Simulation summary

SrGa2Al2 (I4/mmm); r2SCAN; energy width ΔE of the hyperbolic window: 0.10 eV; average imaginary part of the interband relative permittivity (800–2500 nm): 23
ZnNi9Ta2 (P4/mmm); r2SCAN; nearest-neighbour Ta–Ni distance: 2.50 Å; shortest Ni–Ni bond length: 2.52 Å; nearest-neighbour Ni–Zn distance: 2.52 Å
SnNbP3O12 (R3c); r2SCAN; atomic volume: 14 A^3/atom
CuRuYSi2 (I-4m2); r2SCAN; E_form: -0.7 eV per atom
Ag2LiPO4 (I-4); r2SCAN; atomic volume: 12 A^3/atom
Y6CuS4 (Cmcm); r2SCAN; nearest-neighbour Y–S distance: 2.72 Å; nearest-neighbour Y–Cu distance: 2.89 Å
TaPd5Zn (P4/mmm); r2SCAN; L* (CIELAB colour): 83; a*: -5; b* value: 1; colour coordinate C* (CIELAB): 5
Ba2La2Se5 (Cmce); r2SCAN+rVV10 shifted to the HSE06 gap; long-wavelength refractive index: 2.55; clamped-ion dielectric permittivity ε(∞): 6.48; real part of the complex refractive index at 589 nm: 2.78; static electronic birefringence: 0.040; Δn(589 nm): 0.111; E_onset (direct absorption, α = 1/μm): 2.22 eV